Simulation summary

zinc-blende ZnS [F-43m], interstitial H by HSE06 => nearest-neighbor H-S distance (charge state +1) 1.34 Å